| crystal | symmetry | case | theory | result |
|---|---|---|---|---|
| Fe6Ge2P | P-62m, no. 189 | (10-10) slab, 16.4 Å thick | PBEsol | magnetic moment 1.3 μB per atom |
| PbHfO3 | R-3, no. 148 | (11-20) slab, 11.3 Å thick | rev-vdW-DF2 | ionization energy 6.1 eV |